Computed values

With r2SCAN+rVV10, we obtain for LiAgHgBr4 (Imma) a ΔEf of -0.82 eV per atom.
With r2SCAN meta-GGA, we obtain for Ba2CaAg2 (P4/mbm) a ΔEf of -0.22 eV per atom.
Calculations on BiIrSc (F-43m, No. 216) with r2SCAN meta-GGA yield a ΔEf of -0.69 eV per atom.
Calculations on Zn3PtAc2 (Pmm2, No. 25) with r2SCAN meta-GGA yield a ΔEf of -0.64 eV per atom.
Calculations on Ga2ZnSr5 (I4/mcm, No. 140) with r2SCAN meta-GGA yield a ΔEf of -0.29 eV per atom.
With r2SCAN meta-GGA, we obtain for LaLiOSe (P4/nmm, No. 129) a ΔEf of -2.69 eV per atom.
With r2SCAN+rVV10, we obtain for YPbSbI2 (P3m1, No. 156) a ΔEf of -1.00 eV per atom.
Calculations on SnAlSe2 (I4/mcm, No. 140) with r2SCAN+rVV10 yield a ΔEf of -0.67 eV per atom.